First-principles data

[r2SCAN+rVV10] Ru2GeO in R3m: E_form = -0.19 eV per atom
[r2SCANh] zinc metasilicate ilmenite, -0.75% uniaxial strain parallel to [1-100]: theoretical VBM–CBM gap = 5.70 eV
[HISS] BaPt2Zn2 in I4/mmm, tetragonal: frequency of the lowest Γ-point optical mode (negative values denote imaginary frequencies) = 63.96 cm-1
[PBE0] KTl2InBr4 in P2/m, monoclinic: theoretical smallest direct gap = 3.158 eV
[PET-OMat-S (machine-learned potential)] V3CrRu4 in Im-3m (remark: doubtful: the cell and its end members may not have kept one structure): energy of mixing ΔE_mix (reference states: VRu and CrRu, both in space group Pm-3m) = -18.44 meV/atom
[PET-OMAD-S (machine-learned potential)] LaSc2In2N5 in C2/m, monoclinic: B0 = 146 GPa
[DFT-PBEsol] Ga4AlN5 in R3m, rhombohedral: harmonic average of the effective mass of holes over crystal directions = 0.455 m0
[PET-OMAD-S (machine-learned potential)] LiCaBN2 in I-4m2: B0 = 61 GPa
[DFT-r2SCAN] chalcopyrite CdSiAs2 in I-42d, +4.5% shear strain between [110] and [001] (remark: without LO-TO splitting): highest phonon wavenumber at q = 0 (without LO–TO splitting) = 389 cm-1
[HSE06+D3(BJ)] Hf2Zr2Se7Te in Pm, monoclinic (remark: doubtful: it includes the strain energy of another functional's geometry): E_form = -1.45 eV per atom
[DFT-PBEsol] ScAsO3 in R3m, rhombohedral: elastic stiffness c13 = 54.59 GPa, elastic stiffness c33 = 93.62 GPa, elastic stiffness c44 = 22.07 GPa, ν (Hill average) = 0.346, longitudinal wave velocity of the polycrystalline aggregate = 5.809 km s⁻¹, shear sound speed (polycrystalline) = 2.815 km s⁻¹
[DFT-r2SCAN] Cs3RbPd2Te3Se in P1, triclinic: cell volume per atom = 36.7 A^3/atom